DFT results

## gaseous BCl2(NHMe)⁻, doublet, anion of: dichloro(methylamino)borane
ωB97X-D3(BJ) results
remark: the ion is at best metastable
highest Hirshfeld spin population on one Cl atom: 0.11
Hirshfeld spin population on the methylamido ligand: 0.17

## the gas-phase reaction ZnCl(OSiMe3) → ZnCl + OSiMe3
PBE0-D3(BJ) results
Zn-O distance to the leaving ligand in the reactant: 1.740 Å
total Wiberg-Mayer bond order to the leaving ligand: 0.45
relaxed force constant of the bond that breaks: 388 N/m
Bader charge on the leaving ligand in the reactant: -0.62 e
electronic dissociation energy to unrelaxed fragments: 418 kJ/mol

## amorphous InGaZnO4 surface with an OH density of 6.9 nm⁻², etch step HBr(g) → Br (held as an anion, near the surface but with no covalent bond to it) + H (on 1 O) (HBr splitting its H-Br bond, starting over Ga and O), 1.16 nm² surface cell
RPBE//r2SCAN+rVV10 results
remark: not checked against measurements; one patch of a glass that a learned potential made; other bonds change too; the surface is metastable, as it has a lower form
energy of the same dissociation (from the separated reactants to its lowest product found, which may be bonded otherwise than in the equation): -1.47 eV

## gas-phase reaction CuCp(SMe2) → CuCp + Me2S
ωB97M(2)//PBE0-D3(BJ) results
remark: this method missed its lab check
bond dissociation enthalpy at 298 K: 181.9 kJ/mol

## a-InGaZnO (In:Ga:Zn = 2:1:1), O atom (bonded to 4 In; 3.96 Å from the defect) at interstitial H (charge +1; as a hydroxyl; nearest metals Zn at 2.5 Å, In at 2.5 Å, In at 2.6 Å, Ga at 2.7 Å and In at 3.1 Å)
HSE06 on r2SCAN geometries results
remark: such values missed their lab check; a learned potential made the glass
quadrupole coupling C_Q of ¹⁷O: -1.94 MHz

## OH-terminated α-cristobalite SiO2(101) bearing 4.9 single Si–OH groups per square nanometer, Zr atom (in Cl3H2HfO3Zr; bonded to 2 O and 3 Cl) of the adsorbed product of the step Hf-O-H* + ZrCl4 → Hf-O-ZrCl3* + HCl (earlier: HfCl4 binds at O-H and loses Cl as HCl, then H2O replaces the grafted group's Cl with OH, releasing HCl (three times)), at a coverage of 0.61/nm²
PBEsol ΔSCF on r2SCAN+rVV10 geometries results
remark: not checked against measurements; the product may have lower forms; less sure for a transition metal in a compound
core-level Zr 3d5/2 binding-energy shift (relative to Zr bonded to 4 Cl in gaseous ZrCl4): -1.16 eV

## vacancy-compensated Sc-doped Pca2₁ Hf0.5Zr0.5O2, Sc on 6.25% of cation sites and vacancies on 1.56% of O sites, (111) layer biaxially strained by -1%, one Hf15Zr15Sc2O63 quasirandom cell, no configurational averaging
r2SCAN+rVV10 results
remark: not checked against measurements
mean static permittivity (at fixed strain): 22.0
static permittivity normal to the film (at fixed strain): 22.3
mean optical permittivity: 4.86
static permittivity along the long axis a (at fixed strain): 19.2
static permittivity along b (at fixed strain): 23.0
static permittivity along the polar axis c (at fixed strain): 23.7

## amorphous HfO2 with 6.7 OH per nm², reaction O-H* + MoCl5 → O-MoCl4* + HCl at a full inhibitor layer of butylphosphonic acid (bound by BuPO3H2 + OH* → PC4H10O3* + H2O; 3.3 per nm²), 1.19 nm² cell
optB88-vdW//r2SCAN+rVV10 results
remark: not checked against measurements; one patch of a glass that a learned potential made; the separated products may be too high
reaction energy (from the separated reactants to the separated products): -0.86 eV

## Al_4 cluster on graphene, lowest-energy isomer identified, without surface reaction
rev-vdW-DF2 results
remark: the same calculation in r2SCAN+rVV10 missed its lab check
binding energy per atom against isolated adatoms (positive if bound): 0.51 eV
energy to detach one atom as an isolated adatom: 1.13 eV
energy per atom relative to the bulk metal: 1.73 eV
binding energy per atom against free atoms (positive if bound): 1.61 eV
energy to split into adsorbed clusters of 2 and 2 atoms: 1.82 eV

## aqueous-phase rupture of the Ti–N linkage in Ti(OH)3-NH2, a molecular model of surface-oxidised titanium nitride, by H2O2 whose O–O bond stays unbroken, with 3 extra explicit water molecules and 1 M etchant, route where the new group first attaches to the metal
r2SCAN-D4/SMD//B3LYP-D4 results
remark: this method missed its lab check; includes the metal's uptake of water; the metal may hold too few waters
Gibbs energy of the third intermediate relative to the separated reactants (with the bond whole and a new group other than water on the metal, 25 °C): -74.7 kJ/mol
Gibbs energy of the fourth transition state relative to the separated reactants (Ti-N breaks, 25 °C): -24.1 kJ/mol
Gibbs energy of the product complex relative to the separated reactants (25 °C): -70.6 kJ/mol

## near-interface Si dangling bond backed by three Si, Al2O3 on Si(001), 0.5 Å into the Si from interface 2, the lower (001) face of Si against Al2O3, total charge 0, reaction: Si• + HF → Si-F + H
DFT (r2SCAN) results
remark: one path at one site in one model; the released atom ends up bonded, not free; an end point may not be fully relaxed; more than one step, with one saddle converged; not checked against measurements
energy of the transition state relative to the neutral dangling bond alone and HF in the gas: -0.15 eV

## hydroxylated m-ZrO2(-111) with 4.5 bridging OH/nm², reaction O-[C3H9Si]* + Ru(EtCp)2 → O-Ru(EtCp)* + [C3H9Si]EtCp (Ru(EtCp)2 = bis(ethylcyclopentadienyl)ruthenium) at a full inhibitor layer of (dimethylamino)trimethylsilane (bound by SiMe3(NMe2) + H* → SiC3H9* + C2H7N; 3.0 per nm²), less one molecule per cell,, 1.33 nm² supercell
ωB97M-V//r2SCAN+rVV10 results
remark: not checked against measurements; from a constrained structure, not a true saddle
transition-state energy (relative to the separated reactants): 4.68 eV
activation barrier (from the adsorbed state): 5.96 eV

## 2H-MoS2 in P6_3/mmc, Mo-site Ti (Ti(Mo)), 2H polytype, at the measured lattice, charge -2, atom: Mo with 6 S at 2.39 to 2.41 Å, 3.2 Å from the defect
PBEsol ΔSCF on r2SCAN geometries results
remark: such values missed their lab check, which had only other elements
core-level Mo 3d binding-energy shift (relative to the perfect crystal): -0.93 eV

## clean W(110), reaction MoO2Cl2 → MoO2Cl* + Cl* at a full inhibitor layer of 3-hexyne (bound by hexyne → C6H9* + ½ H2; 3.4 per nm²), 1.48 nm² supercell
rev-vdW-DF2//r2SCAN+rVV10 results
remark: not checked against measurements
reaction energy (from the separated reactants to the adsorbed products): -1.43 eV

## β-Si3N4(0001) with 6.0 NH2 and 6.0 NH per nm², band of the symmetric N-H stretch of weakly hydrogen-bonded NH2 bonded to Si (4 modes per cell) at the reacting site after the step N-H* + MoF6 → N-MoF5* + HF, 1.5 nm² cell
rev-vdW-DF2 results
remark: not checked against measurements; the product may have lower forms
infrared intensity (per cell, field normal to the surface): 27 km/mol

## Mo((CH3)3CN)(N(CH3)2)2 adsorbed on Mo(110) precovered with 9.1 O per nm², surface cell area 1.75 nm²
r2SCAN+rVV10//rev-vdW-DF2 results
remark: the same calculation in rev-vdW-DF2 missed its lab check on clean surfaces
formation energy (against Mo(s), CH4(g), NH3(g) and H2(g)): 4.78 eV
change in adsorption energy from the clean surface (positive if weaker): 0.74 eV

## XeF2 adsorption on the pristine TiN(111) slab with Ti termination, coverage 1.08 per nm², reacted: split into Xe (on Ti) and 2 × F (on Ti), 2 Xe-F bonds opened
r2SCAN+rVV10 results
remark: the slab's magnetism is unchecked; the slab's magnetism is probably much exaggerated
net Bader charge on the adsorbate's original atoms: -1.70 e
work function change on adsorption: -0.62 eV
magnitude of the adsorbate's Hirshfeld spin moment: 0.20 μB

## clean (010) face of orthorhombic NiSi (Pnma, shortest axis b), surface Ni atom (bonded to 4 Si, and to Cl of the adsorbate; 0.2 Å above the adsorbate-free surface's top heavy atom; one of 2 alike) beside intact adsorbed SiCl4, at a coverage of 0.89/nm²
r2SCAN+rVV10 results
remark: the thin slab distorts; the surface is metastable, as it has a lower form; at best metastable, as a reacted form is lower
shortest bond length Ni-Si: 2.25 Å
longest bond length Ni-Si: 2.37 Å
bond length Ni-Cl (to the adsorbate): 2.34 Å

## amorphous SiO2 (OH/Si = 1/6, modeled as Si36O75H6), one N2 molecule
r2SCAN+rVV10 results
remark: not checked against measurements; the glass is a bond-switching model
solution energy at the lowest site (from the free gas, negative if bound, median over 5 cells): -0.29 eV
solution energy at the lowest site with zero-point energy (from the free gas, negative if bound, median over 5 cells): -0.27 eV

## AlN, antisite N on the Al sublattice (N(Al)), M_tot = 1 μ_B at q = -1, M_tot = 2 μ_B at q = -2
DFT (r2SCAN) results
remark: one vibration describes it poorly; such values missed their lab check
Huang Rhys factor (charge -1, from the geometry of charge -2): 18
effective phonon energy (charge -1, along the -1/-2 configuration coordinate): 59 meV
effective phonon energy (charge -2, along the -1/-2 configuration coordinate): 33 meV

## ion-pair production in the gas phase (e + BCl2(NCO) → BCl(NCO)⁺ + Cl⁻ + e)
ωB97M-V//ωB97X-D3(BJ) results
remark: not checked against measurements
thermochemical threshold energy at 0 K: 8.37 eV

## oxygen vacancy in amorphous In–Ga–Zn–O (In:Ga:Zn = 2:1:3), 162-atom supercell, sample 2, EF at the CBM, referenced to ½O2
DFT (r2SCAN) results
remark: a learned potential made the glass; not checked against measurements
formation energy at the most stable site (charge +2): 1.60 eV
formation energy at the most stable site (charge 0): 2.82 eV

## diamond cubic Si in Fd-3m, B on Si's site next to S on Si's site, charge 0, spin 1/2, about C3v symmetry, nucleus: Si with 4 Si at 2.35 to 2.38 Å, 3.79 Å from the atom with the most spin, mean of 6 alike
hybrid DFT (HSE06) results
remark: probably depends on the cell's size; the isotropic part lacks core polarization
principal ²⁹Si hyperfine value (smallest in size): -8.43 MHz
principal ²⁹Si hyperfine value (middle in size): -8.64 MHz
principal ²⁹Si hyperfine value (largest in size): -11.4 MHz

## sapphire (Al2O3), F interstitial defect (F(i)), defects of charge -1 at 1×10²⁰ cm⁻³, 300 K, single-mode relaxation time approximation, no scattering by free electrons or holes
r2SCAN + T-matrix and Boltzmann transport results
remark: this method missed its lab check on dopants that give free carriers; the defect's scattering is probably a little low
phonon frequency (below which 50% of the heat is carried): 4.3 THz
phonon mean free path (below which 50% of the heat is carried): 61 nm